DFT results

Within HSE06 on r2SCAN+rVV10 geometries, polar orthorhombic HfO2 (space group Pca2_1) with 12.5% of the cations replaced by La and 12.5% by Nb (stress-free, one quasi-random Hf24La4Nb4O64 cell, uniform polarization reversal through the tetragonal structure) (remark: not checked against measurements) is found to have a barrier height for polarization switching of 20.0 meV per formula unit.
Within PBE0-D3(BJ)/SMD//B3LYP-D4 with no outer waters, the aqueous equilibrium [Cu(H2O)6]²⁺ + C3H6NO2⁻ ⇌ [Cu(C3H6NO2)(H2O)4]⁺ + 2 H2O (ligand, in any protonation state: L-alaninate) (remark: the same calculation in ωB97M-V/SMD missed its lab check; the method's mean absolute error on like measurements is 8.8 log units) is found to have a base-10 logarithm of the binding constant K at 25 °C of 20.2.
Mg migration by the interstitial mechanism in monoclinic ZrO2 (P21/c) (path: the lowest for long-range travel, charge +2) was studied in DFT-r2SCAN (remark: a rival form or path lies close; not checked against measurements), where its migration barrier at a hydrostatic volumetric strain of -1.5% equals 2.685 eV, its migration barrier at a hydrostatic volumetric strain of +1.5% equals 2.425 eV, its activation energy for migration with uniaxial stress along [100] giving -1% strain equals 2.591 eV and its activation energy for migration with uniaxial stress along [100] giving +1% strain equals 2.518 eV.
A substitutional niobium dopant (Nb_Si) in diamond cubic elemental silicon (Fd-3m) (charge -1, 2 unpaired electrons) was studied in DFT-PBEsol (remark: from a small supercell, whose images affect the defect strongly), where its onsite force constant Φii of the niobium atom along any direction equals 13.1 eV/Å².
Within DFT-r2SCAN, the 12 non-hydroxyl O atoms (those within 4 Å of the defect) at interstitial H (charge -1; as a hydroxyl; nearest metals Ga at 2.4 Å, Ga at 2.5 Å, Ga at 2.9 Å, In at 3.1 Å and Ga at 3.3 Å) in amorphous In-Ga-Zn oxide (In:Ga:Zn = 1:4:1) (remark: not checked against measurements; a learned potential made the glass; metals trap two of the electrons, and in HSE06 such forms are almost never as stable as charge +1; without the cell's charged background, about 0.2 eV higher per unit of positive charge) is found to have a mean O 1s ΔBE (initial state, same atoms, defective minus defect-free) of -0.06 eV.
Within rev-vdW-DF2, the reaction Mo((CH3)3CN)2* → Mo((CH3)3CN)* + (CH3)3CN* on Si-terminated Mo3Si(110) is found to have a stretched Mo-N bond length in the TS geometry (bond breaking) of 2.85 Å, a TS imaginary mode frequency with a frozen slab (absolute value) of 81 1/cm, a Q_ads^TS (Bader, net) of -1.60 e and a ZPE correction to Ea,fwd of -0.03 eV.
Within DLPNO-CCSD(T)/CBS//B3LYP-D4 plus ωB97M-V/SMD solvation, the scission of the Si-N bond of SiF3-NHSiH3 (a Si3N4 model cluster) by HF2⁻ in aqueous solution (3 further explicit waters, etchant at 1 mol/L, associative path) (remark: this method missed its lab check; in ωB97M-V/SMD it lies below a neighboring minimum, so is no barrier from that side) is found to have a ΔG of TS2 vs. separated reactants (H transfer, 25 °C) of -7.9 kJ/mol.
The reaction Ge2H6(g) → GeH3* + GeH3* (dissociative adsorption) at two bonded surface atoms (bare Ge and bare Ge) on hydrogen-passivated germanium (110) surface outside the reaction site (1.36 nm² cell) was studied in HSE06-D3(BJ)//r2SCAN+rVV10 with a ωB97M-V cluster correction (remark: r2SCAN+rVV10 missed its lab check on barriers; other bonds change too; the product isn't quite the equation's), where its reverse barrier height Eb,rev equals 1.10 eV.
C2 adsorbed on Ni-terminated δ-Ni2Si(100) (axes b < a < c) was studied in rev-vdW-DF2, where its shortest C–Ni bond length between adsorbate and surface equals 1.91 Å, its shortest C–Si bond length between adsorbate and surface equals 2.07 Å and its length of the C–C bond in the adsorbed state equals 1.34 Å.
The reaction [C6H5N]H* + Mo(NMe2)4 → [C6H5N]Mo(NMe2)3* + HNMe2 (Mo(NMe2)4 = tetrakis(dimethylamido)molybdenum) at a full inhibitor layer of aniline (bound by aniline + OH* → C6H6N* + H2O; 4.5 per nm²), less one molecule per cell, on a-Al2O3 with a surface OH coverage of 7.2 per nm² (1.11 nm² cell, gas at 10 Pa) was studied in transition-state theory on r2SCAN+rVV10 (remark: not checked against measurements; an unconfirmed saddle; its electronic state is in doubt; one patch of a glass that a learned potential made; the separated products may be too high; the slab has a lower form; with estimated vibrations), where its log10 of net reaction events per site per second at 150 °C, disregarding competing reactions equals -25.8, its log10 of net reaction events per site per second at 250 °C, disregarding competing reactions equals -21.9 and its log10 of net reaction events per site per second at 350 °C, disregarding competing reactions equals -19.2.
gaseous Ir(CO)4⁺ (singlet, cation of: tetracarbonyliridium) was studied in ωB97X-D3(BJ), where its vibrational zero-point energy equals 0.924 eV.
The reaction B-N + H2 → B-H + H-N of one molecule with one B-N bond in non-crystalline SiBCN with 8 atom % H (represented by Si28B24N54C8H10) (mean over 3 typical bonds) was studied in rev-vdW-DF2 on r2SCAN+rVV10 geometries (remark: barely checked against measurements; the glass is a bond-switching model; this glass's gap and easiest reactions may be those of defects; probably about 0.2 eV too low, to judge by coupled cluster on molecules; at some sites the attacked bond doesn't fully break), where its transition-state energy relative to the gas-phase molecule and pristine glass equals 1.83 eV and its energy barrier relative to the most stable pre-reaction complex at the bond equals 2.00 eV.